Calculated properties

* In4TeSeS2 (Cm), sheet, 2 layers: DFT-LDA (remark: doubtful) electron affinity 4.54 eV
* low-cristobalite GaPO4(110) surface, 5.0 Å film: DFT (PBE) electron affinity 3.54 eV
* orthorhombic CuAgS(010) surface (#63), 3.4 Å film: LAK electron affinity 3.78 eV
* HfSSe (P2/m), sheet, 3 layers: DFT (PBEsol) electron affinity 5.35 eV
* In2SeS (P63mc), sheet, 3 layers: PBE+D3 (remark: doubtful) electron affinity 4.54 eV
* ferroelectric orthorhombic HfO2(010) surface, 10.0 Å film: HSEsol electron affinity 3.18 eV [experiment: HfO2 (phase not stated): electron affinity = 2.7 eV]
* monoclinic CrF2(010) surface (#14), 4.6 Å film: PBE+U electron affinity 4.83 eV
* monoclinic Ga2AlLi3S6 (#5), free-standing 2D crystal, 2 layers: HSE06@PBE electron affinity 4.19 eV
* tetragonal Si5C(100) surface (#119), 3.6 Å film, hydrogen-capped: r2SCAN+rVV10 electron affinity 3.33 eV
* orthorhombic GaIn2As2Sb(010) surface (#44), 6.4 Å film: DFT (r2SCAN) electron affinity 4.21 eV
* ThOS (P4/nmm), (100) surface, 9.8 Å film: DFT (PBEsol) electron affinity 3.03 eV
* Na2TeO3 (Pma2), (100) surface, 15.9 Å film: DFT (PBE) electron affinity 1.53 eV
* orthorhombic Nb2AsP(010) surface (#44), 3.4 Å film: DFT (PBE) electron affinity 4.78 eV
* orthorhombic AlCrO2Cl2 (#25), free-standing 2D crystal, 1 layer: DFT (r2SCAN) (remark: doubtful) electron affinity 4.67 eV
* corundum-type In2S3(0001) surface, 5.9 Å film: DFT (PBEsol) electron affinity 4.60 eV
* HfZrO4 (Pmmn), (100) surface, 3.6 Å film: DFT (PBEsol) electron affinity 2.51 eV